Computed values

Formula, Space group, Case, Functional, Remark, Cell volume per atom [Å3/atom]
NaGeCl3, R3c, +0.75% biaxial strain in the (0001) plane, vdW-DF2, -, 28.1
CaMg2SbAs, No. 156, -, r²SCAN, -, 25.9
Pb4MgS5, No. 166, -, AM05, -, 24.2
CuPdAg4, No. 12, -, r²SCAN+SOC, -, 15.9
CuLi, No. 221, -, SevenNet-0 (machine-learned potential), -, 12.6
TaMo8, No. 139, -, HSE06, -, 15.7
ScTiCu4SiAl, P4/mmm, -, PET-OMAD-S (machine-learned potential), -, 13.4
NaAgS, Cmme, -, TM, doubtful: it relaxed to a cell whose proportions differ from the given one's by over 8%, 23.1